Within B3LYP, La4Ni3O10 in Cmce is found to have an energy of formation of -2.7 eV per atom.

Within LAK, zabuyelite (Li2CO3) in C2/c is found to have an energy of formation of -2.0 eV per atom. Measurements on Li2CO3 (C2/c) find a formation enthalpy of -1215.9 kJ/mol (298 K).

monoclinic ordered Ba0.6Sr0.4TiO3 in C2/m was studied in revPBE+D3, where its energy of formation equals -3.1 eV per atom.

chalcopyrite AgAlS2 in I-42d was studied in optB88-vdW, where its energy of formation equals -0.9 eV per atom.